| formula | space group | case | method | static ω_min in the supercell (SCPH, r2SCAN-corrected ML potential, T = 600 K) [cm⁻¹] | SCPH static frequency of the lowest cell-doubling phonon at 600 K with an r2SCAN-corrected MLIP [cm⁻¹] | static frequency of the lowest Γ-point optical phonon at 600 K from SCPH with an r2SCAN-corrected potential [cm⁻¹] | σ^A (600 K, SCPH, r²SCAN-corrected ML potential) | SCPH atomic volume at 600 K using an r2SCAN-corrected potential [Å^3/atom] | SCPH phonon free energy at 600 K using a machine-learned potential corrected to r2SCAN [meV atom⁻¹] |
|---|---|---|---|---|---|---|---|---|---|
| BaZn2O3 | Cmc21 | temperature: 600 | self-consistent phonons (a learned potential corrected by r²SCAN, on DFT's structure as the potential relaxed it when warm) | -8 | -8 | 62 | 0.363 | 15.11 | -99.4 |